Computed values

* hydroxylated monoclinic ZrO2(-111), with 4.5 bridging OH per nm², surface Zr atom (bonded to 6 O, and to N of the adsorbate; 1.5 Å below the adsorbate-free surface's top heavy atom) beside the adsorbed product of the step O-Hf(NMe2)3* + H2O → O-Hf(NMe2)2(OH)* + HNMe2 (earlier: Hf(NMe2)4 binds at O-H and loses NMe2 as HNMe2), coverage 0.75 per nm²: r2SCAN ΔSCF on r2SCAN+rVV10 geometries (remark: its lab check passed, but had no case like this; its calibration, in a metal, may not carry over; the product may have lower forms; less sure for a transition metal in a compound) EB(Zr 3d5/2) (adsorbate-free surface E_vac = 0, calibrated to one experimental line) 186.03 eV